DFT results

When the gas-phase dissociative ionization e⁻ + Ta(NtBu)(NH2)2 → Ta(NH2)2 + NtBu⁺ (rearranged) + 2 e⁻ is calculated with ωB97M-V//ωB97X-D3(BJ) (remark: not checked against measurements), the thermochemical onset at 0 K is 11.88 eV.
When the gas-phase ion-pair formation e⁻ + GaMe2(nPr) → GaMe(nPr)⁺ + CH3⁻ + e⁻ is calculated with ωB97M-V//ωB97X-D3(BJ) (remark: not checked against measurements), the thermochemical onset at 0 K is 8.91 eV.
When the gas-phase electron-impact dissociative ionization e + Si(NCO)2 → Si(NCO)⁺ + NCO + 2e is calculated with ωB97M-V//ωB97X-D3(BJ) (remark: not checked against measurements), the thermochemical onset at 0 K is 11.50 eV.
We ran PBE0-D3(BJ)//ωB97X-D3(BJ) on the gas-phase dissociative electron attachment e⁻ + RhS2 → RhS + S⁻ (remark: not checked against measurements; a ground state's spin is unsure; a species has a lower, rearranged form) and found that its thermochemical onset at 0 K is 1.16 eV.
We ran PBE0-D3(BJ)//ωB97X-D3(BJ) on the dissociative (e,2e) ionization of gas-phase CF3CH2I to CH2I⁺ and neutral CF3 (parent molecule: 1,1,1-trifluoro-2-iodoethane) and found that its thermochemical onset at 0 K is 12.39 eV.
When the gas-phase dissociative ionization e⁻ + Lu(OH)3 → Lu(OH)2⁺ + OH + 2 e⁻ is calculated with B2GP-PLYP-D3(BJ)//ωB97X-D3(BJ) (remark: not checked against measurements), the thermochemical onset at 0 K is 11.23 eV.
When the gas-phase dissociative electron attachment e⁻ + SiF2(OiPr) → SiF(OiPr)⁻ + F is calculated with B2GP-PLYP-D3(BJ)//ωB97X-D3(BJ) (remark: not checked against measurements), the thermochemical onset at 0 K is 4.55 eV.
We ran PBE0-D3(BJ)//ωB97X-D3(BJ) on the gas-phase dissociative electron attachment e⁻ + MoCl2(OMe) → MoCl2⁻ + OCH3 (remark: not checked against measurements) and found that its thermochemical onset at 0 K is 1.34 eV.
We ran B2GP-PLYP-D3(BJ)//ωB97X-D3(BJ) on the gas-phase dissociative electron attachment e⁻ + AsMe2(SMe) → AsMe2⁻ + SMe (remark: not checked against measurements) and found that its thermochemical onset at 0 K is 1.99 eV.
When the electron-induced loss of a singly charged oxygen cation from gas-phase TaO(OH)3 leaving neutral Ta(OH)3 and 2 free electrons is calculated with CCSD(T)//ωB97X-D3(BJ) (remark: not checked against measurements), the thermochemical onset at 0 K is 21.54 eV.
We ran ωB97M-V//ωB97X-D3(BJ) on the gas-phase ion-pair formation e⁻ + MnBr(CO)2 → Mn(CO)2⁺ + Br⁻ + e⁻ (remark: not checked against measurements) and found that its thermochemical onset at 0 K is 6.80 eV.
We ran PBE0-D3(BJ)//ωB97X-D3(BJ) on the gas-phase dissociative ionization e⁻ + HfCpF → HfCp + F⁺ + 2 e⁻ (remark: not checked against measurements) and found that its thermochemical onset at 0 K is 24.25 eV.
When the Cl⁻ + HfBr2⁺ ion-pair channel of gas-phase HfClBr2 under electron impact is calculated with PBE0-D3(BJ)//ωB97X-D3(BJ) (remark: not checked against measurements), the thermochemical onset at 0 K is 9.00 eV.
We ran B2GP-PLYP-D3(BJ)//ωB97X-D3(BJ) on the gas-phase ion-pair formation e⁻ + OsOF → OsF⁺ + O⁻ + e⁻ (remark: not checked against measurements) and found that its thermochemical onset at 0 K is 13.74 eV.
When the electron-induced loss of a singly charged fluorine cation from gas-phase MoF5(SH) leaving neutral MoF4(SH) and 2 free electrons is calculated with B2GP-PLYP-D3(BJ)//ωB97X-D3(BJ) (remark: not checked against measurements), the thermochemical onset at 0 K is 20.51 eV.
We ran PBE0-D3(BJ)//ωB97X-D3(BJ) on the gas-phase dissociative electron attachment e⁻ + WO(NMe2) → WO⁻ + NMe2 (remark: not checked against measurements) and found that its thermochemical onset at 0 K is 2.65 eV.